DFT results

When MoO₂Cl₂* + SiI₃* → MoO₂Cl* + SiClI₃* on tetragonal MoSi₂(112) (Si termination) is calculated with optB88-vdW//rev-vdW-DF2 (remark: the same calculation in rev-vdW-DF2 missed its lab check; close to its periodic image, so may depend on the cell's size; only an estimate, as no saddle converged), the energy barrier measured from the isolated adsorbed reactants is 1.13 eV.
When the Ir(CH₂CHCH₂)₃ + O → Ir(CH₂CHCH₂)₂(CH₂CHCH) + OH reaction with all species adsorbed on Ir(111) is calculated with RPBE//rev-vdW-DF2, the energy barrier measured from the isolated adsorbed reactants is 1.02 eV.
When N₂H₄* → NH₂NH* + H* on Rh(111) precovered with 4.0 NH/nm² (surface cell area 1.01 nm²) is calculated with r2SCAN+rVV10//rev-vdW-DF2 (remark: the same calculation in rev-vdW-DF2 missed its lab check on clean surfaces' barriers; the slab's lower magnetic state isn't used), the forward activation barrier from the adsorbed reactant is 0.81 eV, the Ea,rev (from separately adsorbed products) is 1.11 eV and the TS energy shift, covered minus clean surface, gas-referenced is 0.29 eV.
We ran binary-encounter-Bethe (BEB) theory on Hartree-Fock orbitals with an ωB97M-V threshold on gaseous Ru(MeCp)H (name: hydrido(methylcyclopentadienyl)ruthenium) (remark: not checked against measurements; Hartree-Fock's electronic state may differ from DFT's) and found that its electron-impact ionization rate constant (Maxwellian EEDF, Te = 2 eV) is 1.1e-15 m³/s, its electron-impact ionization rate constant (Maxwellian EEDF, Te = 3 eV) is 6.5e-15 m³/s, its electron-impact ionization rate constant (Maxwellian EEDF, Te = 5 eV) is 3.3e-14 m³/s and its electron-impact ionization rate constant (Maxwellian EEDF, Te = 10 eV) is 1.5e-13 m³/s.
When Ir(Al) in sapphire (alumina) (direction-averaged, at a neutral defect density of 1e20 cm^-3) is calculated with r2SCAN + T-matrix and Boltzmann transport (remark: this method missed its lab check), the lattice thermal conductivity (LTC) at T = 200 K is 38.6 W/m·K, the lattice thermal conductivity (LTC) at T = 400 K is 19.7 W/m·K and the lattice thermal conductivity (LTC) at T = 600 K is 13.9 W/m·K.
We ran scalar-relativistic r2SCAN on an isolated pair of neutral Sc and Mn atoms (lowest electronic state found, positive if the Mn end is positive) and found that its dipole moment μ at an interatomic distance of 0.2 Å is 1.44 D, its dipole moment μ at an interatomic distance of 0.25 Å is -2.43 D, its dipole moment μ at an interatomic distance of 0.3 Å is -2.50 D, its dipole moment μ at an interatomic distance of 0.35 Å is -2.61 D, its dipole moment μ at an interatomic distance of 0.4 Å is -2.69 D and its dipole moment μ at an interatomic distance of 0.45 Å is -2.74 D.
When O(S)–N(S) in 2H-molybdenum disulfide (P6₃/mmc, hexagonal) (2H polytype, at the measured lattice, charge -1, atom: N with 3 Mo at 2.02 Å and 1 O at 2.39 Å, part of the defect) is calculated with HSE06 ΔSCF on r2SCAN geometries (remark: such values missed their lab check), the N 1s BE shift referenced to the nitrogen-on-sulfur defect with charge -1 is -0.05 eV.
We ran PBEsol on Al₀.₇₅Sc₀.₂₅N (wurtzite), B content 4.17% of cation sites (fully relaxed Al₃₄Sc₁₂B₂N₄₈ supercell, one special quasi-random structure) (remark: the same calculation in r2SCAN+rVV10 missed its lab check) and found that its kt^2 is 17.6 %.